First-principles data

With PBEsol ΔSCF on HSE06 geometries, we obtain for a Si atom (bonded to 2 Si at 2.35 to 2.37 Å and 1 Ge at 2.42 Å; 0.0 Å from the defect's centre; 0.6 Å into the Si0.75Ge0.25 from the interface) at a Si dangling bond (backed by two Si and one Ge) (charge -1; 0.6 Å into the Si0.75Ge0.25 from the interface) in a stack of nitrided SiO2 on Si0.75Ge0.25(110) strained to silicon (remark: atoms' shifts narrowly missed their lab check; one small model of the interface; the frozen core made Si's shifts 12% too large in test molecules) a Si 2p BE shift (reference: mean line position inside defect-free Si0.75Ge0.25) of -1.20 eV, a Si 2p initial-state shift with respect to the average binding energy in the interior of the Si0.75Ge0.25 without the defect of -1.27 eV and a Si 2p core-level shift due to final-state screening, measured from the interior average of the Si0.75Ge0.25 with the defect absent of 0.07 eV.
With r2SCAN ΔSCF on HSE06 geometries, we obtain for a Si atom (bonded to 3 O at 1.61 to 1.65 Å and 1 Si at 2.38 Å; 1.3 Å from the defect's centre; 1.7 Å into the amorphous SiO2 from the SiO2/HfO2 interface nearest the channel's upper face) at an O vacancy (charge 0; 1.6 Å into the amorphous SiO2 from the SiO2/HfO2 interface nearest the channel's upper face) in a stack of HfO2/SiO2 gate stack on Si(001) (remark: atoms' shifts narrowly missed their lab check; one small model of the interface; the frozen core made Si's shifts 12% too large in test molecules) a ΔEB(Si 2p) relative to the same atom in the defect-free system of -0.46 eV.
With r2SCAN ΔSCF on HSE06 geometries, we obtain for a Si atom (bonded to 3 Si at 2.33 to 2.36 Å; 2.2 Å from the defect's centre; 2.9 Å into the Si from the interface) at a Si vacancy (charge -1; spin moment 1 μB; 2.9 Å into the Si from the interface) in a stack of SiO2 on (110)-oriented Si (remark: atoms' shifts narrowly missed their lab check; one small model of the interface; the mean of any spin-split line; includes a move of the unpaired electrons, which photoemission may not show; the frozen core made Si's shifts 12% too large in test molecules) a ΔEB(Si 2p) relative to the same atom in the defect-free system of -1.07 eV.
Calculations on a Si atom (bonded to 3 C at 1.87 to 1.93 Å and 1 Si at 2.44 Å; 2.1 Å from the defect's centre; 0.7 Å into the 4H-SiC from the interface) at an O vacancy with added H (charge +1; 0.7 Å into the amorphous SiO2 from the interface) in a stack of SiO2/4H-SiC(11-20) interface with PBEsol ΔSCF on HSE06 geometries (remark: atoms' shifts narrowly missed their lab check; one small model of the interface; the passivant doesn't stay bonded at the defect; the frozen core made Si's shifts 12% too large in test molecules) yield a ΔEB(Si 2p) relative to the same atom in the defect-free system of 0.11 eV, a Si 2p binding-energy shift excluding final-state screening, vs. the same atom with no defect of 0.50 eV and a screening part of the defect-induced Si 2p core-level shift (same atom, with vs. without the defect) of -0.39 eV.
With PBEsol ΔSCF on HSE06 geometries, we obtain for a Si atom (bonded to 3 O at 1.63 to 1.66 Å and 1 Si at 2.47 Å; 1.4 Å from the defect's centre; 5.7 Å into the amorphous SiO2 from the interface) at an O vacancy (charge 0; 4.9 Å into the amorphous SiO2 from the interface) in a stack of HfO2 (monoclinic, (001) orientation) on SiO2 (amorphous) (remark: atoms' shifts narrowly missed their lab check; one small model of the interface; the frozen core made Si's shifts 12% too large in test molecules) a ΔEB(Si 2p) relative to the same atom in the defect-free system of -0.58 eV, a Si 2p binding-energy shift excluding final-state screening, vs. the same atom with no defect of -0.08 eV and a screening part of the defect-induced Si 2p core-level shift (same atom, with vs. without the defect) of -0.50 eV.